First-principles data

Compound & Symmetry & Case & Theory & Remark & Result \\
\hline
Al$_2$InNP$_2$ & Imm2 & indium-site tin (SnIn), 1 in 5 & HSE06 & doubtful: the moment doesn't fit the electron count, so bands are partly filled on this k-mesh & calculated widest gap in the density of states around E$_F$ 0.760 eV; calculated energy separation between the highest filled and lowest empty states 0.000 eV; net magnetic moment of the simulation cell (spin only) 0.750 Bohr magnetons; largest atomic spin magnetic moment 0.103 Bohr magnetons \\
Cs$_4$TeHI & I4mm & - & r2SCAN & - & average volume per atom 48.0 A^3/atom \\
VLaN$_2$(10-10) & P3$_1$21 & 11.2 Å film & HSE12s & - & average DOS within approximately ±0.2 eV of the Fermi level 0.149 states/eV per atom; spin polarisation in the vicinity of the Fermi level 2.25 %; largest atomic spin magnetic moment 1.314 Bohr magnetons \\
Zn$_2$CdS$_2$Se & R3m & neutral missing selenium atom (VSe), 24-atom cell & HSE06 & doubtful: the k-mesh, or the interpolation on it, may be too coarse & calculated widest gap in the density of states around E$_F$ 2.223 eV; calculated energy separation between the highest filled and lowest empty states 2.223 eV \\
AsP$_3$ & Cm & two-dimensional (2D) nanosheet, 1 layer & LDA & doubtful & electron affinity χ 4.58 eV \\
Cu$_6$YGe$_2$ & P4/mmm & germanium-site gallium (GaGe), 1 in 8 & r2SCAN & - & lattice constant a 4.037 angstrom; lattice parameter c 7.975 angstrom; average nearest-neighbor distance at the 5-coordinate dopant site 2.410 angstrom; ΔV/V (per-atom volumes) 0.054 % \\
monoclinic PbCdI₄ & C2/m, monoclinic & - & rVV10 & - & ΔE$_f$ -0.94 eV per atom \\
Sb$_2$S$_2$Se & C2/m & neutral missing sulfur atom (VS) (2-fold site), 30-atom cell & rVV10 & - & average displacement of first-nearest-neighbor atoms away from the defect site -0.048 angstrom; maximum host-atom displacement 0.195 angstrom \\